Formula, Space group, System, Theory, Remark, Result
amorphous SiO2 surface with an OH density of 4.1 nm⁻², -, "MoO2Br2 adsorbed on a full inhibitor layer of acetic acid (bound by AcOH + OH* → C2H3O2* + H2O; 3.4 per nm²), in-plane cell area 1.45 nm², pressure of the gas 10 Pa", transition-state theory on ωB97M-V//r²SCAN+rVV10, not checked against measurements; one patch of a glass that a learned potential made; the slab has a lower form; with estimated vibrations, "log10 of the equilibrium site occupancy (fraction of sites) by the intact molecule at 400 °C, neglecting reactions -6.8"
"hydroxylated monoclinic HfO2(-111), with 2.3 terminal OH and 2.3 bridging OH per nm²", -, "band of the antisymmetric Hf-O stretch of O bonded to three Hf (mixed with the skeletal bend at Hf bonded to Cl and six O; one mode per cell) at the reacting site before the step O-HfCl3* + H2O → O-HfCl2(OH)* + HCl (earlier: HfCl4 binds at O-H and loses Cl as HCl), 1.3 nm² cell", rev-vdW-DF2, such values missed their lab check in r2SCAN+rVV10, band position (harmonic approximation) 647 cm^-1
"otherwise clean Si(001)-2×1, with one P atom in the nearest like top site that isn't bonded to the site", -, "reaction H* + H* → H2(g) (recombinative desorption) at neighbouring atoms of two dimers in one row (Si-H and Si-H), 2.36 nm² cell", RPBE//r²SCAN+rVV10, not checked against measurements; a bare dimer is flat rather than buckled in some state; includes a rearrangement after desorption, desorption energy E_des (gaseous product) -0.44 eV
Si(111):H (1 H per top Si), -, "etch step (*Si)3Si• + COF2(g) → (*Si)3SiF + COF(g) (the dangling bond taking F from COF2), in-plane cell area of 1.15 nm²", r²SCAN+rVV10, -, change in zero-point energy from the adsorbed reactant to the transition state -0.08 eV; ΔE_ZPE of the transition state vs. separated reactants -0.07 eV; ΔZPE for reactant adsorption 0.01 eV; vibrational zero-point energy of the separated products relative to that of the separated reactants -0.08 eV
amorphous indium-gallium oxide (3:1 In:Ga), -, "Ga atom (bonded to 5 O; 3.46 Å from the defect) at interstitial H (charge -1; as H on metal; nearest metals In at 1.8 Å, In at 2.0 Å, Ga at 3.3 Å, Ga at 3.4 Å and Ga at 3.5 Å)", r²SCAN, "not checked against measurements; a learned potential made the glass; usually not the lowest form at this charge; includes a lasting rearrangement of the glass; without the cell's charged background, about 0.2 eV higher per unit of positive charge; with the core hole its sign may differ", "initial-state chemical shift of the Ga 1s binding energy from its mean in the defect-free film -0.25 eV; ΔEB(Ga 1s, initial state) with respect to the same site in the defect-free cell -0.16 eV"
Al at an Ni site in a-Ni55W45, -, "sample mean, one value per site", RPBE on r²SCAN geometries, not checked against measurements; a learned potential made the glass, substitution energy relative to bulk Al and bulk Ni -0.58 eV
amorphous Al2O3 surface with an OH density of 7.2 nm⁻², -, "Mo(CO)6 adsorbed on a full inhibitor layer of benzotriazole (bound by benzotriazole + OH* → C6H4N3* + H2O; 3.6 per nm²), less one molecule per cell,, supercell area of 1.11 nm²", transition-state theory on rev-vdW-DF2//r²SCAN+rVV10, not checked against measurements; one patch of a glass that a learned potential made; the slab has a lower form; with estimated vibrations, activation energy of non-dissociative desorption at 250 °C (Arrhenius) 0.41 eV; log10 of the molecular desorption rate constant in s⁻¹ at 150 °C 11.5; log10 of the molecular desorption rate constant in s⁻¹ at 250 °C 12.4; log10 of the molecular desorption rate constant in s⁻¹ at 350 °C 13.1
"bare (010) surface of NiSi (space group Pnma, b < a and b < c)", -, "surface Ni atom (bonded to H and 4 Si, and to Si of the adsorbate; 0.2 Å above the adsorbate-free surface's top heavy atom; one of 2 alike) beside intact adsorbed Si2H6, adsorbate coverage of 0.89 per nm²", r²SCAN ΔSCF on r²SCAN+rVV10 geometries, "its lab check passed, but had no case like this; the thin slab distorts; the surface is metastable, as it has a lower form; its calibration, in a metal, may not carry over; at best metastable, as a reacted form is lower", "Ni 2p3/2 BE (vs. EF, one-point calibration to experiment) 853.47 eV"
"AlN(10-10), with one NH2 on each top Al and one H on each top N", -, "band of the antisymmetric Al-N stretch of NH bonded to three Al (mixed with the skeletal bend at NH bonded to three Al; skeletal bend at Al bonded to four N; 9 modes per cell), 0.9 nm² cell", r²SCAN+rVV10, -, "bond length averaged over the stretching bonds 1.889 Å; k∥ (Cartesian, interatomic, along the bond) 9.4 eV/Å²; share of the assigned vibration in the band 51 %"
aluminum cluster (n = 6) on a bare WC(0001) substrate with an tungsten-terminated surface, -, prior to any reaction with the substrate, PBEsol, "the same calculation in r2SCAN+rVV10 missed its lab check; a much lower form may have been missed; a larger cell may hold a lower, longer shape; the heaped form may be barely stable, or a saddle", energy of the heaped or upright form less the flat-lying form 3.45 eV
"Ti(NMe2)4 adsorbed on bare Ge(100), with buckled dimers (p(2×2))", -, 0.78 intact molecules per nm², r²SCAN+rVV10, this method missed its lab check, ΔE_ads (negative means binding) -2.26 eV
the gas-phase reaction Pt(dmap)2 + H2O → Pt(OH)(dmap) + Hdmap, -, dmap: 1-dimethylamino-2-propoxo, CCSD(T)//PBE0-D3(BJ), not checked against measurements; the saddle lies below the separated products; the barrier from the reactants' complex may be much higher, "ΔH^‡ at 298 K for one step, referenced to isolated reactants 101.8 kJ/mol"
InGaZnO4 (IGZO), P2/m, "Mn_Ga, Ga and Zn ordered in rows, charge +2, spin 1, about Cs symmetry, nucleus: Zn with 4 O at 1.95 to 2.12 Å, 3.38 Å from the atom with the most spin, mean of 2 alike", HSE06, the isotropic part lacks core polarization, a_iso(⁶⁷Zn) 2.76 MHz; axial hyperfine parameter b(⁶⁷Zn) (where A∥ = a + 2b) -0.25 MHz
2H-molybdenum disulfide, -, "As_S, Δμi = 0 for all elements, relative to the elemental phases", r²SCAN+rVV10 with HSE06 band edges, not checked against measurements, formation energy for EF in the middle of the band gap 1.39 eV; stable charge state q at midgap EF -1 e
wurtzite Al0.67Sc0.33N with Ga on 8.33% of the cation sites, -, "(0001) film at 0% biaxial strain, one quasi-random Al28Sc16Ga4N48 cell, single domain", LDA, not checked against measurements, elastic stiffness constant C11 307 GPa; elastic stiffness constant C12 159 GPa; elastic stiffness constant C13 140 GPa; elastic stiffness constant C33 192 GPa; elastic stiffness constant C44 98 GPa
"β-Si3N4(0001) surface bearing 6.0 OH and 6.0 NH per nm², with adsorbed Si2H6", -, 0.67 intact molecules per nm², r²SCAN+rVV10, "not checked against measurements; the surface is metastable, as it has a lower form", ΔE_ads (negative means binding) -0.38 eV